With BEEF-vdW on rev-vdW-DF2 geometries, we obtain for an ordered monolayer of the phosphonic acid C6H7O3P (R-PO(OH)2 → RPO3H* + ½ H2, R = phenyl) on bare Pd(111) (3.81 molecules per nm², 2 per cell) (remark: not checked against measurements; r2SCAN+rVV10's magnetism here may be an artefact) a reaction energy per molecule (from the uncoated surface and the gas, negative if favourable) of -0.84 eV and a work function of the uncoated surface of 5.48 eV.
Calculations on an ordered monolayer of the phosphonic acid C10H6F17O3P (R-PO(OH)2 → RPO3H* + H*, R = 1H,1H,2H,2H-perfluorodecyl, H* on a surface anion) on clean rutile SnO2(110) slab (grafting density 3.11 molecules/nm², 2 per simulation cell) with BEEF-vdW on rev-vdW-DF2 geometries (remark: not checked against measurements; sensitive to the slab's thickness; a proton has passed between the heads, so the equation gives their average form) yield a reaction energy per molecule (from the uncoated surface and the gas, negative if favourable) of -3.43 eV.
With BEEF-vdW on rev-vdW-DF2 geometries, we obtain for an ordered monolayer of C6H6O (R-OH → RO* + ½ H2, R = phenyl) on (111) face of bare gold (grafting density 3.43 molecules/nm², 1 per simulation cell) (remark: not checked against measurements; without the herringbone reconstruction) a reaction energy per molecule (from the uncoated surface and the gas, negative if favourable) of 0.98 eV and a work function of the uncoated surface of 5.37 eV.
With r2SCAN+rVV10 on rev-vdW-DF2 geometries, we obtain for an ordered monolayer of the phosphonic acid C6H7O3P (R-PO(OH)2 → RPO3H* + ½ H2, R = phenyl) on bare WC(0001), ending in W (grafting density 3.9 molecules/nm², 2 per simulation cell) (remark: not checked against measurements) a reaction energy per molecule (from the uncoated surface and the gas, negative if favourable) of -3.19 eV and a work function of the uncoated surface of 5.15 eV.
With optB88-vdW on rev-vdW-DF2 geometries, we obtain for an ordered monolayer of the phosphonic acid C6H2F5O3P (R-PO(OH)2 → RPO3H* + ½ H2, R = pentafluorophenyl) on bare RuAl(110) surface (grafting density 3.99 molecules/nm², 2 per simulation cell) (remark: not checked against measurements; r2SCAN+rVV10's magnetism here may be an artefact) a reaction energy per molecule (from the uncoated surface and the gas, negative if favourable) of -2.67 eV.
Calculations on an ordered monolayer of the sulfonic acid C6H6O3S (R-SO3H → RSO3* + H*, R = phenyl, H* on a surface anion) on bare GaN(10-10) (4.06 molecules per nm², 2 per cell) with r2SCAN+rVV10 on rev-vdW-DF2 geometries (remark: not checked against measurements) yield a reaction energy per molecule (from the uncoated surface and the gas, negative if favourable) of -3.99 eV.
Calculations on an ordered monolayer of the carboxylic acid C11H5F17O2 (R-COOH → RCOO* + ½ H2, R = 1H,1H,2H,2H-perfluorodecyl) on (111) face of bare platinum (grafting density 3 molecules/nm², 1 per simulation cell) with rev-vdW-DF2 (remark: not checked against measurements) yield a reaction energy per molecule (from the uncoated surface and the gas, negative if favourable) of -0.91 eV, a reaction energy per area (from the uncoated surface and the gas, negative if favourable) of -2.7 eV/nm² and a work function of the uncoated surface of 5.98 eV.
Calculations on an ordered monolayer of the sulfonic acid C4H10O3S (R-SO3H → RSO3* + H*, R = butyl, H* on a surface anion) on uncoated wurtzite-phase ZnO (10-10) (grafting density 2.98 molecules/nm², 1 per simulation cell) with rev-vdW-DF2 (remark: not checked against measurements) yield a reaction energy per molecule (from the uncoated surface and the gas, negative if favourable) of -3.05 eV and a reaction energy per area (from the uncoated surface and the gas, negative if favourable) of -9.1 eV/nm².
Calculations on an ordered monolayer of the phosphonic acid C4H11O3P (R-PO(OH)2 → RPO3H* + ½ H2, R = butyl) on bare NiAl(110) surface (grafting density 4.33 molecules/nm², 1 per simulation cell) with BEEF-vdW on rev-vdW-DF2 geometries (remark: not checked against measurements) yield a reaction energy per molecule (from the uncoated surface and the gas, negative if favourable) of -2.31 eV and a work function of the uncoated surface of 4.93 eV.
With rev-vdW-DF2, we obtain for an ordered monolayer of the phosphonic acid C6H7O3P (R-PO(OH)2 → RPO3* + H2, R = phenyl) on (111) face of bare aluminum (grafting density 4.84 molecules/nm², 2 per simulation cell) (remark: not checked against measurements; a thicker slab binds a little more weakly; the molecules pull a cation off the surface, and may etch it) a reaction energy per molecule (from the uncoated surface and the gas, negative if favourable) of -4.20 eV and a reaction energy per area (from the uncoated surface and the gas, negative if favourable) of -20.3 eV/nm².
Calculations on an ordered monolayer of the thiol C6HF5S (R-SH → RS* + ½ H2, R = pentafluorophenyl) on (111) face of bare iridium (grafting density 2.62 molecules/nm², 1 per simulation cell) with rev-vdW-DF2 (remark: not checked against measurements; a thicker slab probably binds a little more strongly; a ring has leant over, and binds through its carbons) yield a reaction energy per molecule (from the uncoated surface and the gas, negative if favourable) of -2.15 eV and a reaction energy per area (from the uncoated surface and the gas, negative if favourable) of -5.6 eV/nm².
With r2SCAN+rVV10 on rev-vdW-DF2 geometries, we obtain for an ordered monolayer of the carboxylic acid C11H5F17O2 (R-COOH → RCOO* + ½ H2, R = 1H,1H,2H,2H-perfluorodecyl) on (111) face of bare rhodium (grafting density 2.3 molecules/nm², 1 per simulation cell) (remark: not checked against measurements) a reaction energy per molecule (from the uncoated surface and the gas, negative if favourable) of -1.69 eV and a work function of the uncoated surface of 5.24 eV.